Simulation summary

CoNiSi (space group F-43m), on the lattice of PtNiSi by rSCAN => magnetic moment per atom 0.73 μ_B/atom
TaWS4, sheet, +1.5% uniaxial strain in its plane, at right angles to a shortest lattice vector by MACE-MPA-0 (machine-learned potential) => energy relative to the unstrained structure 2.239 meV per atom, uniaxial stress as force per unit width (positive for tension) 1.538 N/m
YInN2 (space group P4/mmm) by LDA => wavenumber of the lowest-lying optical phonon at the Brillouin zone centre (negative if imaginary) 116.9 cm-1
LiLa2Ni2 (space group P4/mbm) by PBE => lattice constant a 7.587 Å, c-axis lattice parameter 3.861 Å
half-Heusler ZrCoBi by WC => cell volume per atom 19.3 Å³/atom
Ge11Si (space group P3m1) by SevenNet-0 (machine-learned potential) => ΔHf 0.00 eV per atom
TaNb2 (space group Fmmm), -0.8% biaxial strain in the (001) plane by PET-MAD-S 1.6 (machine-learned potential) => cell volume per atom 18.2 Å³/atom
α-quartz SiO2 (space group P3121) by HSE06@PBE => theoretical band gap 7.67 eV [measured: band gap 9.0 eV (quartz, approximate)]